| Compound | Symmetry | System | Functional | Remark | Result |
|---|---|---|---|---|---|
| Pb₄CdSe₃Te₂ | C2/m | - | HSE | - | a 7.607 Å; unit-cell parameter b 4.391 Å; cell parameter along the c axis 18.11 Å; ρ 7.949 g cm⁻³; ⟨d_NN⟩ 3.064 Å; average distance from Se to its 6 nearest neighbors 3.037 Å |
| CuGeAsS (112̄0) surface | R3m | 3.8 Å thin film | GGA-PBEsol | - | computed minimum vertical band gap 1.035 eV |
| YTi₂Co₂ | I4/mmm | - | r2SCAN+rVV10 | - | average DOS within approximately ±0.4 eV of the Fermi level 0.777 states/eV per atom |
| AgCu₉ (010) surface | C2/m | 3.6 Å thin film | HSE | - | work function 4.53 eV |
| Ra₂CaSeO₆ (110) surface | Fm3̄m | 11.7 Å thin film | PET-MAD-S 1.6 (machine-learned potential) | - | E_surf 1.41 J m⁻² |
| LaScNi₂Ga₂ | P3̄m1 | neutral antisite Ga on the Sc sublattice, supercell size: 24 atoms | GGA-PBEsol | - | average DOS within approximately ±0.4 eV of the Fermi level 0.755 states/eV per atom |
| Hf₂ZrC₂N | P3m1 | - | MACE-MPA-0 (machine-learned potential) | without LO-TO splitting | highest phonon wavenumber at q = 0 (without LO–TO splitting) 591 cm⁻¹ |
| SrTiF₆ | Fm3̄m | In incorporated on the Ti sublattice, site fraction 1/4 | EV93 | - | total magnetic moment per cell 0.990 Bohr magnetons; maximum site-projected spin moment 0.110 Bohr magnetons |